Calculated properties

PBEsol on r²SCAN geometries gives dissolved Co in Al (Fm-3m) (remark: the same calculation in r2SCAN missed its lab check on differences between solutes) an equilibrium activation energy of diffusion by vacancies, from its most stable site of 2.10 eV.
RPBE on r²SCAN geometries predicts that Sb impurity in Ti (titanium) (P6$_{3}$/mmc) (remark: the same calculation in r2SCAN missed its lab check on differences between solutes) has an equilibrium activation energy of diffusion by vacancies, from its most stable site of 2.49 eV.